{"compound": "a-Al₂O₃ (7.2 OH/nm²)", "system": "reaction O-[C4H12NSi]* + MoO2(acac)2 → O-MoO(acac)2(O[C4H12NSi])* (MoO2(acac)2 = bis(acetylacetonato)dioxomolybdenum) at a full inhibitor layer of bis(dimethylamino)dimethylsilane (bound by SiMe2(NMe2)2 + H* → SiC4H12N* + C2H7N; 1.8 per nm²), 1.11 nm² supercell, gas pressure 10 Pa", "method": "transition-state theory on ωB97M-V//r²SCAN+rVV10", "remark": "not checked against measurements; crowded by its periodic images; one patch of a glass that a learned potential made; the slab has a lower form; with estimated vibrations", "lg(r_net / s⁻¹) per site, competing pathways excluded, T = 150 °C": -29.0, "lg(r_net / s⁻¹) per site, competing pathways excluded, T = 250 °C": -24.4, "lg(r_net / s⁻¹) per site, competing pathways excluded, T = 350 °C": -21.2}
{"compound": "pristine TiN(100)", "system": "(1,3-cyclohexadiene)(p-cymene)ruthenium adsorbed on a full inhibitor layer of bis(dimethylamino)dimethylsilane (bound by SiMe2(NMe2)2 → SiC4H12N* + C2H6N*; 1.1 per nm²), less one molecule per cell,, 1.78 nm² supercell, gas pressure 10 Pa", "method": "transition-state theory on rev-vdW-DF2//r²SCAN+rVV10", "remark": "not checked against measurements; with estimated vibrations", "log10 θ_mol,eq (fractional, non-reactive) at 250 °C": -5.1}
{"compound": "amorphous MoO3 with 4.1 OH per nm² (a model of molybdenum's native oxide)", "system": "reaction Ru(PhEt)(Et-chd) → Ru(PhEt)* + Et-chd (Ru(PhEt)(Et-chd) = (1-ethyl-1,4-cyclohexadiene)(ethylbenzene)ruthenium), 1.46 nm² cell, gas at 10 Pa", "method": "transition-state theory on r²SCAN+rVV10", "remark": "this method missed its lab check on sticking probabilities; a lower path may exist; an upper limit; from a constrained structure, not a true saddle; its electronic state is in doubt; one patch of a glass that a learned potential made; with estimated vibrations", "lg(r_net / s⁻¹) per site, competing pathways excluded, T = 150 °C": -0.5, "lg(r_net / s⁻¹) per site, competing pathways excluded, T = 250 °C": 2.1, "lg(r_net / s⁻¹) per site, competing pathways excluded, T = 350 °C": 3.7, "lg(r_net / s⁻¹) per site, competing pathways excluded, T = 450 °C": 4.0}
{"compound": "disordered RuO2 layer on Ru(0001), with 3.8 OH per nm² (a model of ruthenium's native oxide)", "system": "reaction O-H* + Ru(tmm)(CO)3 → O-Ru(CO)3(tmm·H)* (Ru(tmm)(CO)3 = tricarbonyl(trimethylenemethane)ruthenium) at a full inhibitor layer of butylphosphonic acid (bound by BuPO3H2 + OH* → PC4H10O3* + H2O; 3.8 per nm²), less one molecule per cell,, 1.57 nm² cell", "method": "r²SCAN+rVV10", "remark": "not checked against measurements; a surface atom is drawn up, over an unknown barrier; from a constrained structure, not a true saddle; one patch of a glass that a learned potential made; the reference layer relaxed to a lower form", "activation barrier relative to the adsorbed state [eV]": 3.66}
{"compound": "bare Mo(110)", "system": "reaction MoF6 → MoF5* + F* at a full inhibitor layer of aniline (bound by aniline → C6H6N* + ½ H2; 2.6 per nm²), 1.54 nm² cell", "method": "optB88-vdW//r²SCAN+rVV10", "remark": "not checked against measurements; the inhibitors move aside, over an unknown barrier", "TS energy relative to separated reactants [eV]": -0.53, "inhibitor-induced shift in transition-state energy (inhibited minus uninhibited surface, each at its best site) [eV]": 2.22, "ΔEr for forming the adsorbed products from the non-interacting reactants [eV]": -1.53}
{"compound": "W (110), bare", "system": "reaction Hf(NMe2)4 → C8H23HfN4* + H* (by C-H scission; Hf(NMe2)4 = tetrakis(dimethylamido)hafnium) at a full inhibitor layer of butanethiol (bound by BuSH → C4H9S* + ½ H2; 6.1 per nm²), less one molecule per cell,, 1.48 nm² supercell, gas pressure 10 Pa", "method": "transition-state theory on r²SCAN+rVV10", "remark": "not checked against measurements; a higher saddle may lie on the way; an unconfirmed saddle; the reference layer relaxed to a lower form; with estimated vibrations", "Arrhenius activation energy of the reaction from the adsorbed state at 250 °C [eV]": 2.68, "log10(A / s⁻¹) for the reaction from the adsorbed state at 250 °C": 8.5, "log10 k_fwd (k_fwd in s⁻¹, adsorbed reactant) at 250 °C": -17.3, "log10 of the reaction probability per impingement at T = 250 °C": -31.1}
{"compound": "a-HfO₂ (6.7 OH/nm²)", "system": "reaction O-[C3H9Si]* + InCp → O-In* + [C3H9Si]C5H5 (InCp = (cyclopentadienyl)indium) at a full inhibitor layer of (dimethylamino)trimethylsilane (bound by SiMe3(NMe2) + H* → SiC3H9* + C2H7N; 2.5 per nm²), less one molecule per cell,, 1.19 nm² supercell, gas pressure 10 Pa", "method": "transition-state theory on HSE06-D3(BJ)//r²SCAN+rVV10", "remark": "not checked against measurements; one patch of a glass that a learned potential made; with estimated vibrations", "log10 k_fwd (k_fwd in s⁻¹, adsorbed reactant) at 250 °C": -13.7}
{"compound": "amorphous SiO2 with 4.1 F per nm²", "system": "reaction F* + Hf(NEtMe)4 → NEtMe* + HfF(NEtMe)3 (Hf(NEtMe)4 = tetrakis(ethylmethylamido)hafnium), 1.45 nm² cell", "method": "ωB97M-V//r²SCAN+rVV10", "remark": "not checked against measurements; one patch of a glass that a learned potential made; the slab has a lower form", "ΔEr for forming the adsorbed products from the non-interacting reactants [eV]": -1.45, "reaction energy from the separated reactants to the separated products [eV]": -0.73, "ΔE_des (gaseous product) [eV]": 0.72}
{"compound": "4H-SiC(0001), with one H on each top Si atom", "system": "reaction Si-H* + Hf(MeCp)2Me(OMe) → Si-Me* + HfH(MeCp)2(OMe) (Hf(MeCp)2Me(OMe) = methoxo(methyl)bis(methylcyclopentadienyl)hafnium), 0.98 nm² cell, gas at 10 Pa", "method": "transition-state theory on ωB97M-V//r²SCAN+rVV10", "remark": "r2SCAN+rVV10 missed its lab check on sticking probabilities; a lower path may exist; on the hexagonally stacked one of this polytype's two terraces; with estimated vibrations", "lg(r_net / s⁻¹) per site, competing pathways excluded, T = 150 °C": -25.9, "lg(r_net / s⁻¹) per site, competing pathways excluded, T = 250 °C": -21.7, "lg(r_net / s⁻¹) per site, competing pathways excluded, T = 350 °C": -18.9, "lg(r_net / s⁻¹) per site, competing pathways excluded, T = 450 °C": -16.9}
{"compound": "Cu (111), bare", "system": "reaction Ru(chd)(CO)3 → Ru(chd)(CO)2* + CO* (Ru(chd)(CO)3 = tricarbonyl(1,3-cyclohexadiene)ruthenium) at a full inhibitor layer of acetylacetone (enol) (bound by Hacac → C5H7O2* + ½ H2; 2.7 per nm²), 1.48 nm² supercell, gas pressure 10 Pa", "method": "transition-state theory on rev-vdW-DF2//r²SCAN+rVV10", "remark": "not checked against measurements; an unconfirmed saddle; the inhibitors move aside, over an unknown barrier; with estimated vibrations", "Arrhenius activation energy of the reaction from the adsorbed state at 250 °C [eV]": 0.97, "log10 k_fwd (k_fwd in s⁻¹, adsorbed reactant) at 250 °C": 3.2, "log10(k_rev/s⁻¹) at 250 °C": -1.8, "log10 of the reaction probability per impingement at T = 250 °C": -14.5}
{"compound": "hydroxylated rutile SnO₂(110) carrying 4.7 terminal OH per nm² and 4.7 bridging OH per nm²", "system": "reaction O-H* + MoO2Cl2 → O-MoO2Cl* + HCl, 1.29 nm² supercell, gas pressure 10 Pa", "method": "transition-state theory on optB88-vdW//r²SCAN+rVV10", "remark": "r2SCAN+rVV10 missed its lab check on sticking probabilities; sensitive to the slab's thickness", "lg(r_net / s⁻¹) per site, competing pathways excluded, T = 150 °C": 1.9, "lg(r_net / s⁻¹) per site, competing pathways excluded, T = 250 °C": 1.5, "lg(r_net / s⁻¹) per site, competing pathways excluded, T = 350 °C": 1.2, "lg(r_net / s⁻¹) per site, competing pathways excluded, T = 450 °C": 1.0}
{"compound": "distorted cubic TaN(100), bare", "system": "reaction Mo(cht)(CO)3 → MoC10H8O3* (in which its C bonds to the surface's N; Mo(cht)(CO)3 = tricarbonyl(cycloheptatriene)molybdenum), 1.54 nm² supercell", "method": "optB88-vdW//r²SCAN+rVV10", "remark": "r2SCAN+rVV10 missed its lab check on barriers; a structure isn't fully relaxed; its electronic state is in doubt; the ideal slab's distortion is peculiar to this cell", "TS energy relative to separated reactants [eV]": -1.66}
{"compound": "hydroxylated monoclinic ZrO2(-111), with 4.5 bridging OH per nm², carrying the product of O-H* + Ru(PhEt)(Et-chd) → O-Ru(PhEt)(Et-chd·H)*", "system": "H2 adsorbed, 1.33 nm² cell", "method": "transition-state theory on optB88-vdW//r²SCAN+rVV10", "remark": "not checked against measurements", "Arrhenius E_des for intact molecular desorption at 250 °C [eV]": 0.13, "log10 of the rate coefficient for molecular desorption in s⁻¹ at 150 °C": 12.3, "log10 of the rate coefficient for molecular desorption in s⁻¹ at 250 °C": 12.6, "log10 of the rate coefficient for molecular desorption in s⁻¹ at 350 °C": 12.8, "log10 of the rate coefficient for molecular desorption in s⁻¹ at 450 °C": 12.9}
{"compound": "Ru (0001), bare", "system": "tetrakis(dimethylamido)hafnium adsorbed on a full inhibitor layer of (dimethylamino)dimethyl(octyl)silane (bound by SiMe2(nOct)(NMe2) → SiC12H28N* + ½ H2; 1.9 per nm²), less one molecule per cell,, 1.57 nm² supercell, gas pressure 10 Pa", "method": "transition-state theory on r²SCAN+rVV10", "remark": "not checked against measurements; a better pose may have been missed; the reference layer relaxed to a lower form; with estimated vibrations", "log10 θ_mol,eq (fractional, non-reactive) at 250 °C": -4.2}
{"compound": "Si-OH/Ge-H-terminated Si₀.₅Ge₀.₅(100), every dimer having OH on its Si and H on its Ge, on alternate sides of the row", "system": "reaction MoCl5 → MoCl4* + Cl* (opening one of the surface's Si-Ge bonds), 1.22 nm² supercell, gas pressure 10 Pa", "method": "transition-state theory on rev-vdW-DF2//r²SCAN+rVV10", "remark": "this method missed its lab check on sticking probabilities; one random arrangement of the alloy; with estimated vibrations", "log10 k_fwd (k_fwd in s⁻¹, adsorbed reactant) at 250 °C": 2.3}
{"compound": "bare NiSi(010) surface, indexed in Pnma with b as the shortest axis", "system": "reaction MoO2Cl2 → MoOCl2* + O*, 1.13 nm² supercell, gas pressure 10 Pa", "method": "transition-state theory on r²SCAN+rVV10", "remark": "this method missed its lab check on sticking probabilities; a structure isn't fully relaxed; includes a rearrangement of the surface; other bonds change too; the adsorbed molecule has a nearly broken bond; the product can fall back, so it assumes a further step that takes 1 s; the slab has a lower form", "lg(r_net / s⁻¹) per site, competing pathways excluded, T = 150 °C": -15.0, "lg(r_net / s⁻¹) per site, competing pathways excluded, T = 250 °C": -12.3, "lg(r_net / s⁻¹) per site, competing pathways excluded, T = 350 °C": -10.4, "lg(r_net / s⁻¹) per site, competing pathways excluded, T = 450 °C": -9.1}
{"compound": "hexagonal-phase La₂O₃(0001) hydroxylated to 10.0 OH groups/nm²", "system": "reaction O-H* + Ru(tmm)(CO)3 → O-Ru(CO)3(tmm·H)* (Ru(tmm)(CO)3 = tricarbonyl(trimethylenemethane)ruthenium), 1.20 nm² supercell", "method": "HSE06-D3(BJ)//r²SCAN+rVV10", "remark": "not checked against measurements; the slab has a lower form; the surface has many forms, and lower ones may exist", "ΔEr for forming the adsorbed products from the non-interacting reactants [eV]": -0.32}
{"compound": "AlN(0001), with NH2 on three in four of the top Al atoms and NH3 on the rest, carrying the product of N-H* + MoO2Br2 → N-MoO2Br* + HBr", "system": "reaction MoO2Br* + H2 → MoHOBr(OH)*, 1.00 nm² cell, gas at 10 Pa", "method": "transition-state theory on optB88-vdW//r²SCAN+rVV10", "remark": "not checked against measurements; the adsorbed and transition states count from slightly different forms of the surface; the polar slab has an unscreened field; the precursor's own reaction is doubtful; the product can fall back, so it assumes a further step that takes 1 s; the reference surface relaxed to a lower form; with estimated vibrations", "lg(r_net / s⁻¹) per site, competing pathways excluded, T = 150 °C": -21.2, "lg(r_net / s⁻¹) per site, competing pathways excluded, T = 250 °C": -19.1, "lg(r_net / s⁻¹) per site, competing pathways excluded, T = 350 °C": -17.7, "lg(r_net / s⁻¹) per site, competing pathways excluded, T = 450 °C": -16.6}
{"compound": "Co (0001), bare", "system": "reaction MoCl5 → MoCl4* + Cl* at a full inhibitor layer of ethanol (bound by EtOH → C2H5O* + ½ H2; 5.4 per nm²), 1.47 nm² supercell", "method": "r²SCAN+rVV10", "remark": "not checked against measurements; from a constrained structure, not a true saddle; the top may be a constrained point on the way into the layer", "TS energy relative to separated reactants [eV]": -1.60}